Simulation summary

orthorhombic cesium mercury tin selenide Cs2HgSn3Se8 (P212121)
functional: BEEF-vdW
ΔE_f: -0.62 eV per atom

rutile RuO2
functional: vdW-DF3-opt2
ΔE_f: -1.22 eV per atom
experimental value: formation enthalpy -305 kJ/mol (tetragonal, 298 K)

tetragonal BaCuTeF (P4/nmm)
functional: r2SCAN+rVV10
ΔE_f: -2.16 eV per atom

rhombohedral potassium bismuth selenide KBiSe2 (R-3m)
functional: rVV10
ΔE_f: -0.82 eV per atom